Formula & Case & Functional & Result \\
\hline
gaseous Pd(O2CH)2 & name: bis(formato)palladium & ωB97X-D3(BJ) & Hirshfeld charge on the Pd atom 0.71 e; Hirshfeld charge on each formato ligand -0.35 e \\
gaseous Pd(hfac)2 & name: bis(hexafluoroacetylacetonato)palladium & ωB97X-D3(BJ) & Hirshfeld charge on the Pd atom 0.70 e; Hirshfeld charge on each hexafluoroacetylacetonato ligand -0.35 e \\
gaseous Pd(CO)3⁺ & doublet, cation of: tricarbonylpalladium & ωB97X-D3(BJ) & Hirshfeld charge on the Pd atom 0.60 e; least positive Hirshfeld charge on one carbonyl ligand 0.13 e; most positive Hirshfeld charge on one carbonyl ligand 0.14 e; Hirshfeld spin population on the Pd atom 0.77; lowest Hirshfeld spin population on one carbonyl ligand 0.07; highest Hirshfeld spin population on one carbonyl ligand 0.08 \\
gaseous PdCpF⁻ & doublet, anion of: (cyclopentadienyl)fluoropalladium & ωB97X-D3(BJ) & Hirshfeld charge on the Pd atom 0.42 e; Hirshfeld charge on the cyclopentadienyl ligand -0.81 e; Hirshfeld charge on the F atom -0.61 e; Hirshfeld spin population on the Pd atom 0.76; Hirshfeld spin population on the cyclopentadienyl ligand 0.20; Hirshfeld spin population on the F atom 0.05 \\
gaseous PdH2⁻ & doublet, anion of: palladium dihydride & ωB97X-D3(BJ) & Hirshfeld charge on the Pd atom -0.08 e; Hirshfeld charge on each H atom -0.46 e; Hirshfeld spin population on the Pd atom 0.92; Hirshfeld spin population on each H atom 0.04 \\
gaseous PdCl2(PMe3)⁺ & doublet, cation of: dichloro(trimethylphosphine)palladium & ωB97X-D3(BJ) & Hirshfeld charge on the Pd atom 0.69 e; least positive Hirshfeld charge on one Cl atom -0.19 e; most positive Hirshfeld charge on one Cl atom -0.18 e; Hirshfeld charge on the trimethylphosphine ligand 0.67 e; Hirshfeld spin population on the Pd atom 0.54; lowest Hirshfeld spin population on one Cl atom 0.21 \\
gaseous PdOF⁺ & triplet, cation of: fluorooxopalladium & ωB97X-D3(BJ) & Hirshfeld charge on the Pd atom 1.22 e; Hirshfeld charge on the O atom 0.04 e; Hirshfeld charge on the F atom -0.26 e; Hirshfeld spin population on the Pd atom 0.49; Hirshfeld spin population on the O atom 1.50; Hirshfeld spin population on the F atom 0.01 \\
gaseous Pd(OAc)⁺ & singlet, cation of: (acetato)palladium & ωB97X-D3(BJ) & Hirshfeld charge on the Pd atom 0.90 e; Hirshfeld charge on the acetato ligand 0.10 e \\
gaseous PdH⁺ & singlet, cation of: palladium monohydride & ωB97X-D3(BJ) & Hirshfeld charge on the Pd atom 0.91 e; Hirshfeld charge on the H atom 0.09 e \\
gaseous PdCp(OH)⁺ & doublet, cation of: (cyclopentadienyl)(hydroxo)palladium & ωB97X-D3(BJ) & Hirshfeld charge on the Pd atom 0.84 e; Hirshfeld charge on the cyclopentadienyl ligand 0.36 e; Hirshfeld charge on the hydroxo ligand -0.20 e; Hirshfeld spin population on the Pd atom 0.46; Hirshfeld spin population on the cyclopentadienyl ligand 0.35; Hirshfeld spin population on the hydroxo ligand 0.19 \\
gaseous PdO(OH) & name: hydroxooxopalladium & ωB97X-D3(BJ) & Hirshfeld charge on the Pd atom 0.69 e; Hirshfeld charge on the lone O on the central Pd -0.32 e; Hirshfeld charge on the hydroxo ligand -0.38 e; Hirshfeld spin population on the Pd atom 1.55; Hirshfeld spin population on the lone O on the central Pd 1.23; Hirshfeld spin population on the hydroxo ligand 0.22 \\